First-principles data

Tl3AsSe2S (Cm) by DFT (PBEsol) => harmonic mean of the directional hole effective masses 0.293 m0, frequency of the highest optical mode at Γ in the computed cell 335.2 cm^-1, mixing energy relative to Tl3AsSe3 and Tl3AsS3 in the R3m structure 1.768 meV/atom
lanthanum yttrium oxide (P3m1), neutral O interstitial, 30 atoms per supercell by PBE0@PBE => calculated maximum gap around the Fermi energy 6.408 eV, calculated E_gap (HOMO-LUMO) 6.408 eV
diamond (carbon), B on a lattice site, substituted fraction x = 1/32 by DFT (PBEsol) => substitution energy 1.15 eV
Ti2ZrHfN4 (I-4m2), Bi incorporated on the Ti sublattice (site 2 of 2), substituted fraction x = 1/8 by DFT (r2SCAN) => DOS within ~0.4 eV of E_F 0.387 states/eV per atom